## gaseous TaF2⁻, triplet, anion of: tantalum difluoride
PBE0-D3(BJ)//ωB97X-D3(BJ) results
remark: the singlet is spin-contaminated, so the true gap is probably about twice this; a ground state's spin is unsure
ΔE_elec(singlet − triplet): 0.21 eV

## amorphous InGaZnO4 quenched at 270 K/ps, O atom (bonded to 2 In and 1 Zn; 2.90 Å from the defect) (the lower in coupling of 2 such) at an O vacancy (charge 0; the missing O was bonded to 1 In, 2 Ga and 1 Zn; nearest metals In at 1.2 Å, Ga at 1.7 Å, Ga at 2.3 Å, Zn at 2.6 Å and In at 3.6 Å)
DFT-r2SCAN results
remark: such values missed their lab check; a learned potential made the glass
¹⁷O QCC (C_Q): 4.69 MHz
EFG tensor asymmetry: 0.80

## interstitial O near the interface of amorphous HfO2 on amorphous SiO2, 0.7 Å into the amorphous SiO2 from interface 2, bonded to 1 Hf + 1 Si at charge 0, bonded to 2 Hf + 1 Si at charge -2
TASK results
remark: one site in one model; the defect moves or rebonds away from this site; its depth differs with its charge; the same calculation in HSE06 missed its lab check
Hubbard U of the defect level, U_eff, with q = -1 as the middle charge state: -0.59 eV

## β-Si3N4(0001) with 6.0 NH2 and 6.0 NH per nm², band of the symmetric N-H stretch of NH2 bonded to Si (2 modes per cell) at the reacting site after the step N-MoF5* + NH3 → N-MoF4(NH2)* + HF (earlier: MoF6 binds at N-H and loses F as HF; one surface proton had also moved), 1.5 nm² cell
r2SCAN+rVV10 results
remark: such values missed their lab check in r2SCAN+rVV10; the product may have lower forms
minimum harmonic wavenumber among the band's modes: 3494 1/cm
highest harmonic frequency in the band: 3510 1/cm

## NH3* → NH2* + H* on acac-precovered Ir(111) (1.9 acac/nm²), 1.61 nm² cell, acac: acetylacetonate
RPBE//rev-vdW-DF2 results
remark: not checked against measurements
reaction energy with each species adsorbed separately: 0.40 eV

## solid Zn2(C10H24N3O)2(Me)2 (C10H24N3O has SMILES CN(C)CC([O-])(CN(C)C)CN(C)C), molecular crystal, space group P21/c, 2 formula units per primitive cell
rev-vdW-DF2 results
shortest intermolecular d(Zn···C): 4.14 Å

## C2H5 adsorbed on Pt(111)
optB88-vdW//rev-vdW-DF2 results
remark: the same calculation in rev-vdW-DF2 missed its lab check
ΔE_form (ref. CH4(g) and H2(g)): 0.65 eV

## a free-standing (100) film of 9 cation layers cut from rock salt (Fm-3m) GaN, bare
one-shot HSE06 on r2SCAN+rVV10 orbitals and geometries results
remark: not checked against measurements; the k-mesh can miss a band edge
average ionization potential of the two surfaces: 5.28 eV
Eea averaged over the two sides: 4.07 eV
computed E_gap (counting any surface states): 1.21 eV